Computed values

PBE predicts that ordered InP₀.₅Sb₀.₅ in P3m1 has an a-axis length of 4.425 Å, a lattice parameter c of 7.308 Å, a calculated density of 5.123 g/cm3, a mean nearest-neighbour distance of 2.654 Å and a shortest interatomic contact of 2.583 Å.
Experiment gives bulk Cu2BaS2 (α, Pnma) a band gap of 2.3 eV. rSCAN gives the tetragonal Cu₂BaS₂(100) surface (7.7 Å thick film) a calculated minimum direct band gap of 0.686 eV.